Simulation summary

HfTa2Al2 in P4/mbm, (100) surface, 10.7 Å film; PBEsol; calculated band gap: 0.0 eV
Ir6InAl in P4/mmm, Pd substituting for Ir (next to 4 In and 8 Ir), 1 in 24; MACE-MPA-0 (machine-learned potential); substitutional energy: -0.7 eV
MgCdSe2 in Cm, (010) surface, 4.3 Å film; r²SCAN; γ_surf: 0.4 J/m2
orthorhombic Al2Ca4Cu5Zn in Amm2; OFR2; D(E) averaged from about 0.4 eV below to about 0.4 eV above EF: 0.469 states/eV per atom
tetragonal Ga6Sn in P4/nbm; HSE06 (remark: doubtful: it includes the strain energy of another functional's geometry); formation energy: 0.1 eV per atom
monoclinic KRbSe5 in Cm, V_Rb^{0}, 28-atom simulation cell, with respect to the elemental phases; HSE06 (remark: doubtful: it includes the strain energy of another functional's geometry); formation energy E_f: 3.0 eV
hexagonal AlHfPt in P-62m; HSE06; D(E) averaged from about 0.4 eV below to about 0.4 eV above EF: 0.234 states/eV per atom
Ca2GdYLi4Pb4 in C2/m; PBEsol; avg. distance from Y to its 14 NNs: 3.311 Å; avg. distance from Gd to its 14 NNs: 3.315 Å